Computed values

Ca4P2O (I4/mmm, No. 139), (110)-plane biaxial strain: +2.25%, cell clamped out of plane | rev-vdW-DF2 | orientationally averaged effective hole mass (harmonic average): 0.402 m0 | total energy per atom referenced to zero strain: 10.09 meV atom⁻¹ | average in-plane stress (tensile positive): 3.146 GPa
chalcopyrite CdSiAs2 (I-42d, No. 122) | MS2 | orientationally averaged effective hole mass (harmonic average): 0.178 m0
Ca2ZrTiO4S2 (I4mm, No. 107) | DFT-r2SCAN (remark: doubtful) | orientationally averaged effective hole mass (harmonic average): 1.019 m0
Sc6InN7 (Immm, No. 71), +6.75% [100]/[001] shear strain | DFT (LDA) (remark: doubtful: the gap is so narrow that the bands may be inverted) | orientationally averaged effective hole mass (harmonic average): 0.484 m0
GeSi4C5 (I-4m2, No. 119), under biaxial strain of +0.8% in the (001) plane | DFT-PBE (remark: doubtful) | orientationally averaged effective hole mass (harmonic average): 0.471 m0
ScAlO3 (R3c) | DFT-r2SCAN | orientationally averaged effective hole mass (harmonic average): 1.104 m0
LuGaO3 (C2/m) | DFT-PBE (remark: doubtful) | orientationally averaged effective hole mass (harmonic average): 1.216 m0
Ba2TiSnO6 (P4/mmm, No. 123), under biaxial strain of -0.8% in the (100) plane | DFT-PBE (remark: doubtful) | orientationally averaged effective hole mass (harmonic average): 1.198 m0
Cd7ZnS8 (P3m1, No. 156), under biaxial strain of +1.6% in the (11-20) plane | DFT-PBEsol | orientationally averaged effective hole mass (harmonic average): 0.334 m0 | total energy per atom referenced to zero strain: 3.149 meV atom⁻¹ | average in-plane stress (tensile positive): 1.436 GPa
Mg4ZnCdO6 (Pm, No. 6) | DFT-PBEsol (remark: doubtful) | orientationally averaged effective hole mass (harmonic average): 1.607 m0
InGaPAs (I212121, No. 24) | DFT (LDA) (remark: doubtful: the gap is so narrow that the bands may be inverted) | orientationally averaged effective hole mass (harmonic average): 0.058 m0
BaSrZr2O6 (Amm2), +1.6% biaxial strain in the (100) plane | DFT-PBE | orientationally averaged effective hole mass (harmonic average): 1.458 m0 | total energy per atom referenced to zero strain: 6.278 meV atom⁻¹ | average in-plane stress (tensile positive): 4.203 GPa
cubic BaCl2, -1.5% [001] uniaxial strain | DFT-r2SCAN | orientationally averaged effective hole mass (harmonic average): 1.216 m0
LuAgV4O12 (P-1, No. 2), under biaxial strain of +0.5% in the (001) plane | DFT-PBEsol (remark: doubtful) | orientationally averaged effective hole mass (harmonic average): 7.691 m0
SrSc2HfO6 (Imm2), -0.75% biaxial strain in the (001) plane | DFT-PBEsol | orientationally averaged effective hole mass (harmonic average): 1.126 m0 | total energy per atom referenced to zero strain: 1.002 meV atom⁻¹ | average in-plane stress (tensile positive): -1.719 GPa
BaSnZr2O6 (P4/mmm, No. 123) | GLLB-SC (remark: doubtful) | orientationally averaged effective hole mass (harmonic average): 1.058 m0